Calculated properties

Calculations on the second intermediate in the aqueous cleavage of the Si-O bond of SiF2-O in the ring SiF2O(SiH2O)4 (a cluster model of SiO2) by F⁻ (3 further explicit waters, etchant at 1 mol/L, associative path; at this point: adduct) with B3LYP-D4/C-PCM yield a d(Si–O) for the bond to the leaving group of 1.752 Å.

Calculations on an interstitial O2 molecule in amorphous Ga-Zn oxide (Ga:Zn = 1:2) (at a site beside a void where it rests at charge 0 as a triplet O2 molecule, with O bonded to no metal, and O bonded to no metal) with HSE06 (remark: a learned potential made the glass; not checked against measurements, and a related check on crystals missed; one site in one model; includes a lasting rearrangement of the glass) yield a U_eff of -0.27 eV.

With r2SCAN ΔSCF, we obtain for a Zn atom (neighbours O at 1.92, 1.95, 2.15 and 2.24 Å; H at 1.91 Å; nearest metal In at 2.76 Å; 1.9 Å from the defect) at an O vacancy holding one H (charge +1; as H on metal; the missing O was bonded to 3 In and 1 Zn; nearest metals Zn at 1.9 Å, In at 2.1 Å, In at 2.2 Å, In at 2.4 Å and In at 3.6 Å) in amorphous In-Ga-Zn-O (In:Ga:Zn = 4:1:1) (remark: not checked against measurements; a learned potential made the glass; without the cell's charged background, about 0.2 eV higher per unit of positive charge) a zinc 2p core-level binding energy minus its mean value in the film without defects of 0.66 eV.

Calculations on the reaction MoO(acac)2(OH)* + H* → MoO(acac)2* + H2O* on Mo(110) (acac: acetylacetonate) with RPBE//rev-vdW-DF2 (remark: this method puts whole depositions too far uphill) yield a surface reaction energy ΔE, each adsorbate in its own cell of 0.48 eV.

With transition-state theory on CCSD(T)//PBE0-D3(BJ), we obtain for the gas-phase reaction PbH4 → PbH2 + H2 (remark: not checked against measurements) a common logarithm of the unimolecular rate coefficient in the high-pressure limit (s⁻¹), 200 °C of -3.6, a common logarithm of the unimolecular rate coefficient in the high-pressure limit (s⁻¹), 300 °C of -0.4 and a common logarithm of the unimolecular rate coefficient in the high-pressure limit (s⁻¹), 400 °C of 1.8.

With r2SCAN, we obtain for a Zn atom (bonded to 4 O; 3.96 Å from the defect) at an O vacancy (charge +2; the missing O was bonded to 3 Ga and 1 Zn; nearest metals Ga at 2.1 Å, Zn at 2.3 Å, Ga at 2.4 Å, Ga at 2.4 Å and Ga at 3.1 Å) in low-density a-InGaZnO4 model with ρ = 5.53 g·cm⁻³ (remark: not checked against measurements; a learned potential made the glass; without the cell's charged background, about 0.2 eV higher per unit of positive charge; with the core hole its sign may differ) an initial-state zinc 1s core-electron binding energy minus its mean value in the film without defects of 0.17 eV and an initial-state Zn 1s core-level shift (CLS) from the same atom's binding energy in the pristine structure of 0.16 eV.

Calculations on the band of the O-H stretch of weakly hydrogen-bonded OH bonded to Si (the higher in wavenumber of 2 such; one mode per cell) at the reacting site before the step O-MoCl4* + H2O → O-MoCl3(OH)* + HCl (earlier: MoCl5 binds at O-H and loses Cl as HCl) on Q³ α-cristobalite SiO2(101) surface (4.9 SiOH nm⁻²) (1.6 nm² cell) with PBEsol yield a mean bond length ⟨r⟩ of the stretching bonds of 0.985 Å.

Calculations on the reaction CH3CH2C* → CH3CHC* + H* on Al-terminated Al3Ta(110) with r2SCAN+rVV10//rev-vdW-DF2 (remark: the same calculation in rev-vdW-DF2 missed its lab check) yield an intrinsic activation energy of the surface step, from the adsorbed reactant of 1.04 eV.